Simulation summary

- ordered PtS0.5SeTe0.5 in P3m1: rev-vdW-DF2 (remark: doubtful: it includes the strain energy of another functional's geometry) formation enthalpy -0.3 eV/atom
- AgPtNi2Cd3Sn3 in Pm: AM05 (remark: doubtful: it includes the strain energy of another functional's geometry) formation enthalpy -0.1 eV/atom
- Ti7Nb3Si6 in P-62m: SevenNet-0 (machine-learned potential) formation enthalpy -0.8 eV/atom
- CoNiO4 in P2/m: PBE+D3(BJ) formation enthalpy -0.8 eV/atom